formula	space group	case	functional	remark	result
dicobalt silicide	Fm$\bar{3}$m, No. 225	-	r2SCAN meta-GGA	doubtful	near-E$_F$ spin polarization -28.71 %; maximum atom-resolved spin moment 0.231 Bohr magnetons
Mn3FeAl4	P4/mmm	+3% biaxial strain in the (110) plane	DFT (PBEsol)	doubtful	near-E$_F$ spin polarization -22.19 %